Computed values

NbAu2 (P6/mmm, No. 191), biaxially strained by +1% in the (0001) plane | WC | density of states within about 0.2 eV of the Fermi level: 0.333 states/eV per atom
Ca2RhPt3 (R-3m, No. 166) | HSE06 hybrid DFT | density of states within about 0.2 eV of the Fermi level: 0.312 states/eV per atom
NiCo3 (P4/mmm, No. 123) | DFT (PBEsol) | spin polarisation near the Fermi level: -77.89 % | largest spin moment on one atom: 1.787 μB
wurtzite InSb, uniaxial strain ∥ [0001]: -2.4% | HSE12s | theoretical band gap: 0.51 eV [expt.: unstrained InSb (zincblende, F-43m): band gap 0.17 eV (300 K)]
MoPt3 (P63/mmc, No. 194) | HSE06 hybrid DFT | formation energy: -0.28 eV per atom
InAl2BAs4 (Cm, No. 8) | r2SCAN meta-GGA | density: 4.567 g/cm³ | mean distance to the nearest neighbour: 2.305 Å | lattice constant a: 14.69 Å | lattice constant b: 3.923 Å | lattice constant c: 6.813 Å | β of the conventional cell: 117.4 °
NpAl3 (Pm-3m, No. 221), uniaxial strain ∥ [110]: +3% | DFT (PBEsol) (remark: not the ground state) | density of states within about 0.2 eV of the Fermi level: 1.891 states/eV per atom | mean Fermi velocity: 1.242 10⁵ m/s | spin polarisation near the Fermi level: 71.92 % | largest spin moment on one atom: 3.328 μB | energy relative to the unstrained cell: 7.327 meV/atom | uniaxial stress, positive in tension: 3.888 GPa [expt.: unstrained NpAl3 (AuCu3 type, Pm-3m): ordered moment 1.2 μB (for Np, neutron diffraction or Mössbauer)]
Ge2Si2C (Imm2) | PET-OMat-S (machine-learned potential) | elastic Debye temperature: 493.9 K
Ag2SnS2Te (Cmc21, No. 36), uniaxial strain ∥ [100]: +1.5% | HSE06 hybrid DFT | theoretical smallest direct gap: 1.201 eV | energy relative to the unstrained cell: 0.754 meV/atom | uniaxial stress, positive in tension: 0.620 GPa
Li2PbSnS2Se2 (P-421m) | r2SCAN meta-GGA | mean electron effective mass: 0.77 electron masses
Sb2O3 (C2/m, No. 12) | r2SCAN+D3(BJ) (remark: doubtful: two programs disagree under rev-vdW-DF2) | lattice constant a: 9.635 Å | lattice constant c: 6.601 Å
Na2ScBiSe2S2 (P2/m, No. 10), biaxially strained by +1.5% in the (001) plane | LAK (remark: doubtful) | mean electron effective mass: 0.89 electron masses
In4Bi (P-3m1) | r2SCAN meta-GGA | formation energy: 0.06 eV per atom
TiNi2Zn (P4/mmm) | DFT-LDA | density of states within about 0.2 eV of the Fermi level: 0.818 states/eV per atom | mean Fermi velocity: 3.068 10⁵ m/s | shear modulus (Hill average): 55.17 GPa | Young's modulus (Hill average): 151.7 GPa | elastic constant C11: 227.7 GPa | elastic constant C12: 198.2 GPa
Fe2O (P-3m1, No. 164) | LDA+U | density of states within about 0.2 eV of the Fermi level: 0.557 states/eV per atom | mean Fermi velocity: 2.827 10⁵ m/s | spin polarisation near the Fermi level: -76.78 % | largest spin moment on one atom: 3.425 μB
Ni7AuIn4 (P-6m2, No. 187) | MACE-MPA-0 (machine-learned potential) | formation energy: 0.02 eV per atom